Calculated properties

[HSE06] orthorhombic perovskite calcium zirconium oxide: calculated Eg = 5.64 eV
[r²SCAN] tetragonal Ca4AuSb2 (I-42d): E_form = -1.04 eV/atom
[r²SCAN] monoclinic Hf5C4Bi3 (C2/m): site magnetic moment (max.) = 0.23 μ_B, Js = 0.00 T, magnitude of the spin polarisation of the Fermi-level density of states = 0.00 %
[r²SCAN] triclinic Li2CaMgAl2N4(101) surface (P-1): surface energy γ = 1.28 J m⁻²
[r²SCAN] hexagonal YZrMnAl3 (P6_3mc): E_form = -0.49 eV/atom
[PBEsol] monoclinic ThSiS4 (P2_1/c): modulus of rigidity = 32 GPa, elastic modulus (E) = 83 GPa
[revTPSS] rhombohedral TiTaN2 (R-3m): E_form = -1.43 eV/atom
[r²SCAN] Nd6Mg3GeSe14 (P3), (0001) surface (remark: may be polar): surface energy γ = 0.59 J m⁻²
[PBEsol] orthorhombic AcNi2As2(100) surface (Pnma), treated as non-magnetic: surface energy γ = 1.17 J m⁻²
[r²SCAN] orthorhombic AgCu2PS4 (Pmn2_1): net magnetization = 0.00 μB/atom
[r²SCAN] Ni3Ga3Al (Ia-3d), (110) surface (remark: on the Ni3Ga4 side of (110), nearest to Ni): r²SCAN barrier height Eb for dissociative chemisorption of gaseous H2 = 0.04 eV
[r²SCAN+rVV10] monoclinic Ba2SiTe4(10-1) surface (P2_1/m): ionization energy = 4.16 eV